HISS predicts that O-site N (6-fold site) in hexagonal gadolinium oxide (1 of 18 replaced) has a calculated gap between filled and empty levels of 3.149 eV, a net spin moment of the cell of 85 μB and a largest spin moment on one atom of 6.920 μB.